DFT results

C3Ca2MgN6 (R-3c) by HSE06 → theoretical electronic band gap 4.96 eV
Hf4Sn2N3 (P-3m1) by r2SCAN → theoretical electronic band gap 0.00 eV
Li6BaCa3P2N8 (P-3m1) by DD-RSH-CAM with spin-orbit coupling → theoretical electronic band gap 2.82 eV
Ir4Sb3Sn (Pmm2) by r2SCAN → theoretical electronic band gap 0.00 eV
AlCs2GaTe4 (C2) by HSE06 → theoretical electronic band gap 2.41 eV
TbIrSe3 (Cmcm) by HSE06 (remark: 4f levels left out) → theoretical electronic band gap 0.73 eV
BiCa2O6V (Cmc21) by r2SCAN → theoretical electronic band gap 3.25 eV
NiV2O6 (C2/c) by r2SCAN+U → theoretical electronic band gap 2.89 eV